[DFT (LDA)] C10H6O6 [C2/c, #15], at 4.5 GPa: theoretical smallest valence-to-conduction band gap at the same k-point = 2.083 eV
[PET-OMat-S (machine-learned potential)] Nb4CrOsB4 [P4/m]: bulk modulus B_0 = 262 GPa
[DFT-PBEsol] Ag3F7Ge [R3m, #160], -1.5% uniaxial strain along [11-20]: c = 9.878 Å, density = 6.192 g cm⁻³, mean nearest-neighbour distance = 2.051 Å, shortest Ag–neighbor distance in the first coordination shell = 2.415 Å, maximum first-shell Ag–neighbour separation r_max = 2.624 Å, average transverse strain = 0.657 %
[HISS] BPdPt [Cm, #8]: theoretical band gap = 0.00 eV